Formula, Space group, Theory, Result, lab value
YNb2O5N, P21/c, r²SCAN, net magnetization 0.00 μB/atom, -
orthorhombic cadmium diphosphide, -, HSE, calculated VBM–CBM gap 2.12 eV, CdP2 (phase not stated): band gap 2.02 eV